Simulation summary

With DFT-PBE, we obtain for AuRb3Se2 [Ibam] a cell volume per atom of 41.8 Å³/atom.
Calculations on Bi3CaO4Te2 [C2] (without spin polarization) with DFT-r2SCAN yield a cell volume per atom of 20.9 Å³/atom.
Calculations on Fe4KO7Rb [P6_3mc] with DFT-r2SCAN yield a cell volume per atom of 15.1 Å³/atom.
With DFT-r2SCAN, we obtain for AgCs2F [R-3m] a cell volume per atom of 37.3 Å³/atom.
With DFT-r2SCAN, we obtain for FeO6Y3 [R3] a cell volume per atom of 13.3 Å³/atom.
Calculations on Ca2NiTeO6 [P21/c] with r2SCAN+U yield a cell volume per atom of 11.6 Å³/atom.
With DFT-r2SCAN, we obtain for BaGe3Ni5 [Cmcm] a cell volume per atom of 15.5 Å³/atom.
With r2SCAN+U+rVV10, we obtain for V3TeBr7 [P1] a cell volume per atom of 27.4 Å³/atom.
With DFT-r2SCAN, we obtain for BiPbPt2 [P-6m2] a cell volume per atom of 22.7 Å³/atom.
With r2SCAN+U+rVV10, we obtain for chromium antimonate [P-42_1m] a cell volume per atom of 10.8 Å³/atom.
Calculations on ordered Ba0.5Ca0.5Cl2 [Pmc2_1] with r2SCAN+rVV10 yield a cell volume per atom of 26.0 Å³/atom.
With DFT-r2SCAN, we obtain for CuF8Mn2Na [P2] a cell volume per atom of 12.2 Å³/atom.